Computed values

Ta<sub>30</sub>Al<sub>45</sub>N<sub>25</sub> in amorphous form, generated by melt quenching by r2SCAN on PBEsol geometries (remark: a learned potential made the glass) → approximate fractional Ta character of the projected DOS at ε<sub>F</sub> 81 %, approximate fractional Al character of the projected DOS at ε<sub>F</sub> 11 %, approximate fractional N character of the projected DOS at ε<sub>F</sub> 8 %